Computed values

non-crystalline HfO2 with 6.7 surface OH groups per square nanometer, tris(methylcyclopentadienyl)yttrium adsorbed on a full inhibitor layer of aniline (bound by aniline + OH* → C6H6N* + H2O; 4.2 per nm²), less one molecule per cell,, surface cell area 1.19 nm² by r²SCAN+rVV10 (remark: one patch of a glass that a learned potential made) -> shortest distance from the molecule's Y to an inhibitor's C 3.35 Å, height of the precursor's Y above the undisturbed layer's top heavy atom 1.2 Å, net Bader charge of the adsorbed molecule -0.01 e